DFT results

GGA-PBE predicts that the (101) Si1 Zr2 surface [I4/mcm] (d_slab = 8.2 Å) has a density of states within about 0.2 eV of the Fermi level of 0.876 states/eV per atom. GGA-PBEsol predicts that the (110) Al1 Mn2 Zn1 surface [P4/mmm] (d_slab = 5.8 Å) has a net moment of 1.41 μB/atom. LDA gives a neutral antimony antisite on the arsenic site in ordered AlSb₀.₅As₀.₅ [P4̄m2] (relative to the pure elements, supercell of 32 atoms) a defect formation energy of 0.53 eV. PBE+D3 gives the (100) O2 Sn1 surface [I4/m] (d_slab = 5.4 Å) (remark: doubtful: it includes the strain energy of another functional's geometry) a surface energy of 0.93 J/m2. r²SCAN predicts that a neutral P vacancy in Ga4PN3 [P-43m] (64-atom cell, from the pure elements) has a defect formation energy of 1.91 eV. Measurements on Fe (phase not stated) find a mean surface energy of 1.95 J/m² (solid-vapor surface). PET-OMat-S (machine-learned potential) predicts that the (111) surface of Fe [Fm-3m] (3.9 Å film) has a surface energy of 2.62 J/m2. LDA predicts that the (101̄1) N3 Ta2 V1 surface [P6̄2m] (d_slab = 7.2 Å) has a work function of 4.20 eV. revTPSS predicts that neutral interstitial boron in Al5 B1 N4 P2 [P3m1] (36-atom supercell) has a density of states within about 0.4 eV of the Fermi level of 0.100 states/eV per atom. GGA-PBE predicts that substitutional silver on the palladium site in As2 Pd2 Sr1 [I4/mmm] (25% Ag-doped) has a density of states within about 0.4 eV of the Fermi level of 0.373 states/eV per atom. GGA-PBEsol predicts that Hf1 Nb3 O8 [R3̄m] has a lattice constant a of 3.584 Å and a lattice constant c of 32.99 Å. Experimentally, Mo1 Se2 (P63/mmc) has a formation enthalpy of -234.4 kJ/mol (298 K, fluorine combustion calorimetry). LDA gives Mo1 Se2 [P2₁/m] (remark: doubtful: it includes the strain energy of another functional's geometry) an energy of formation of -0.60 eV/atom. GGA-PBE predicts that substitutional nitrogen on the oxygen site (4-fold site) in ordered In₀.₅Al₁.₅O₃ [R3] (16.7% N-doped) has a lattice constant a of 5.062 Å, a lattice constant c of 13.55 Å, a mean distance from the doped site to its 4 nearest neighbours of 2.037 Å and a change in volume per atom of 2.355 %. GGA-PBE gives substitutional calcium on the strontium site (10-fold site) in As2 O1 Sr4 [I4/mmm] (1 in every 20 substituted) (remark: doubtful: it includes the strain energy of another functional's geometry) a substitution energy of 0.17 eV. GGA-PBEsol predicts that substitutional germanium on the arsenic site (next to 1 Ga and 3 In) in ordered In₀.₅Ga₀.₅As [P3m1] (1 in every 18 substituted) has a lattice constant a of 4.134 Å, a lattice constant c of 6.887 Å, a mean distance from the doped site to its 4 nearest neighbours of 2.538 Å and a change in volume per atom of -0.051 %. GGA-PBEsol gives a neutral Te-on-Se antisite (site 2 of 3) in a sheet of InSb3Se3Te3 (20-atom cell) an ionization energy of 5.16 eV. GGA-PBE predicts that Nb1 Si8 V2 W1 [Pmmm] has a lattice constant a of 3.197 Å, a lattice constant b of 6.414 Å and a lattice constant c of 7.923 Å. PET-OMAD-S (machine-learned potential) gives substitutional tin on the antimony site in ordered InSb₀.₂₅As₀.₇₅ [P4̄3m] (1 in every 4 substituted) a substitution energy of 0.78 eV. EAM (force field) predicts that L12 AgPt₃ has an elastic Debye temperature of 251.0 K. GGA-PBEsol gives neutral interstitial silicon in C6 Si5 Sn1 [P3m1] (relative to the pure elements, supercell of 48 atoms) (remark: doubtful) a defect formation energy of 6.41 eV. In the lab, GaN (P63mc) shows an ionisation energy of 7.5 eV (p-type; sum of electron affinity and band gap). GGA-PBEsol predicts that the (110) surface of zinc-blende GaN [F-43m] (7.9 Å film) has an ionization energy of 5.79 eV. GGA-PBE predicts that ordered BeSe₀.₅S₀.₅ [P4̄m2] has a highest zone-centre vibration of the computed cell of 632.2 cm⁻¹ and an energy of mixing from BeSe and BeS in the F-43m structure of 15.81 meV/atom. r²SCAN gives a neutral Pt vacancy in YPtGa3 [I-4m2] (25-atom cell, from the pure elements) a defect formation energy of 1.96 eV. r²SCAN gives substitutional molybdenum on the rhenium site in hexagonal ReB₂ (12.5% Mo-doped) a density of states within about 0.4 eV of the Fermi level of 0.223 states/eV per atom. r2SCAN+rVV10 gives substitutional magnesium on the iron site in F2 Fe2 O8 S1 Te1 [C2] (1 in every 4 substituted) a net spin moment of the cell of 4 μB and a largest spin moment on one atom of 3.904 μB.